{"compound": "MoO3", "system": "sheet, +1.5% biaxial strain in its plane", "method": "rSCAN", "electron affinity [eV]": 6.85}
{"compound": "ScCu₂InS₄", "space_group": "I-4", "system": "-0.75% biaxial strain in the (100) plane", "method": "DFT (PBEsol)", "volume [Å³ per atom]": 20.5}